Simulation summary

Mg2AgGaTe4 (I-42m), +4.5% uniaxial strain along [001], other dimensions held by r2SCAN+SOC → energy relative to the unstrained structure 10.31 meV per atom, uniaxial stress (tension positive) 2.241 GPa
In2BiSbSe4 (P2/m), +1.6% biaxial strain in the (001) plane by r2SCAN meta-GGA → energy relative to the unstrained structure 2.874 meV per atom, mean in-plane stress (negative in compression) 1.027 GPa
KN3 (R-3m), +6.75% shear strain between [1-100] and [11-20] by DFT (PBEsol) → energy relative to the unstrained structure 1.707 meV per atom, shear stress σ_s 0.402 GPa
zinc-blende HgTe, +2.4% biaxial strain in the (001) plane, other dimensions held by Stillinger-Weber (force field) → energy relative to the unstrained structure 10.69 meV per atom, mean in-plane stress (negative in compression) 2.028 GPa
Pt7Ni2 (P-31m), +2.4% biaxial strain in the (11-20) plane by HSE12s (remark: doubtful) → energy relative to the unstrained structure 17.99 meV per atom, mean in-plane stress (negative in compression) 7.989 GPa
In4GaSb5 (Imm2), -2.4% biaxial strain in the (001) plane by PET-OMAD-S (machine-learned potential) → energy relative to the unstrained structure 7.090 meV per atom, mean in-plane stress (negative in compression) -1.404 GPa
Ba2SnGe (Amm2), +1.5% biaxial strain in the (001) plane by MACE-MPA-0 (machine-learned potential) → energy relative to the unstrained structure 3.404 meV per atom, mean in-plane stress (negative in compression) 0.977 GPa
BaSr2CaSe4 (Cmmm), +0.75% biaxial strain in the (010) plane by PET-OMAD-S (machine-learned potential) → energy relative to the unstrained structure 1.093 meV per atom, mean in-plane stress (negative in compression) 0.773 GPa
zinc-blende BeSe, +3% biaxial strain in the (001) plane, other dimensions held by DFT (PBEsol) → energy relative to the unstrained structure 16.12 meV per atom, mean in-plane stress (negative in compression) 4.888 GPa
NiAuIn (Imma), +3% uniaxial strain along [010], other dimensions held by MACE-MPA-0 (machine-learned potential) → energy relative to the unstrained structure 5.536 meV per atom, uniaxial stress (tension positive) 3.010 GPa
GaAl4P5 (I-4), -0.8% biaxial strain in the (001) plane by DFT (PBEsol) → energy relative to the unstrained structure 1.102 meV per atom, mean in-plane stress (negative in compression) -1.055 GPa
Rb2HfCl2I4 (C2/m), -1% uniaxial strain along [100] by DFT (PBEsol) → energy relative to the unstrained structure 0.249 meV per atom, uniaxial stress (tension positive) -0.218 GPa
Na3Ag3Sb2 (R-3m), +2% uniaxial strain along [0001] by DFT-LDA → energy relative to the unstrained structure 1.249 meV per atom, uniaxial stress (tension positive) 0.882 GPa
Mg3Cu2In (P4/mmm), -1.5% biaxial strain in the (001) plane by r2SCAN meta-GGA (remark: doubtful: the k-mesh, or the interpolation on it, may be too coarse) → energy relative to the unstrained structure 3.321 meV per atom, mean in-plane stress (negative in compression) -2.080 GPa
cubic CsCdCl3 (Pm-3m), +3% biaxial strain in the (001) plane by SevenNet-0+D3(BJ) (machine-learned potential) → energy relative to the unstrained structure 9.360 meV per atom, mean in-plane stress (negative in compression) 1.609 GPa
HgBeZn2S2Se2 (P2), +4.5% shear strain between [001] and [010] by AM05 → energy relative to the unstrained structure 5.362 meV per atom, shear stress σ_s 1.822 GPa
scheelite-type ScVO4 (I4_1/a), +2% biaxial strain in the (110) plane, other dimensions held by r2SCAN meta-GGA → energy relative to the unstrained structure 8.972 meV per atom, mean in-plane stress (negative in compression) 6.558 GPa
Zr2TaNbO8F2 (P2), +2.25% biaxial strain in the (001) plane by DFT (PBEsol) → energy relative to the unstrained structure 12.47 meV per atom, mean in-plane stress (negative in compression) 6.471 GPa
HfTi2Te6 (P-31m), -3% biaxial strain in the (0001) plane by r2SCAN+rVV10 (remark: doubtful) → energy relative to the unstrained structure 14.61 meV per atom
3R-WS2 (R3m), +2.25% shear strain between [11-20] and [0001] by GFN1-xTB (tight binding) (remark: doubtful: it relaxed to a cell whose proportions differ from the given one's by over 8%) → energy relative to the unstrained structure 0.382 meV per atom, shear stress σ_s 0.319 GPa
GeSi2 (Imma), -2% biaxial strain in the (001) plane by GFN1-xTB (tight binding) → energy relative to the unstrained structure 7.475 meV per atom, mean in-plane stress (negative in compression) -2.689 GPa
Cs2SrMg2S4 (C2/m), -1.6% biaxial strain in the (001) plane by r2SCAN meta-GGA → energy relative to the unstrained structure 3.163 meV per atom, mean in-plane stress (negative in compression) -1.086 GPa
Mg3TaN3 (Cmcm), +1% biaxial strain in the (100) plane by r2SCAN+SOC → energy relative to the unstrained structure 0.961 meV per atom, mean in-plane stress (negative in compression) 1.137 GPa
Mg2ZnO3 (I4/mmm), -1.2% uniaxial strain along [110] by DFT (PBEsol) → energy relative to the unstrained structure 1.039 meV per atom, uniaxial stress (tension positive) -2.783 GPa